{"compound": "Al8PAs3Sb4", "space_group": "Pm", "system": "neutral Al vacancy (site 5 of 8), 32-atom simulation cell", "method": "vdW-DF-cx", "highest spin moment of any atom [Bohr magnetons]": 0.131}